Simulation summary

According to r²SCAN, Mg_B-B_N in h-boron nitride (defect charge -1, lattice constants taken from experiment) (remark: leaves out electrons in basins with no nucleus) has a Bader effective charge of an individual B atom at a distance of 1.3 Å from the defect center of -0.10 e, an average partial charge from Bader analysis of 2 nitrogen atoms 2.0 Å away from the defect center of -2.18 e, a Bader effective charge of an individual B atom at a distance of 2.0 Å from the defect center of 1.36 e, a Bader effective charge of an individual B atom at a distance of 2.1 Å from the defect center of 1.32 e, an average partial charge from Bader analysis of 2 boron atoms 2.7 Å away from the defect center of 2.22 e and a Bader effective charge of an individual B atom at a distance of 3.0 Å from the defect center of 1.94 e.